Formula	Space group	Functional	Result
C14 Laves phase EuMg$_2$	-	r2SCAN	density 3.81 g/cm³; energy above competing phases -28 meV/atom; cohesive energy 1.99 eV/atom; states at Fermi level 0.75 per eV per atom
FeCrF4	C2/m	r2SCAN	net magnetic moment 0.00 μB per atom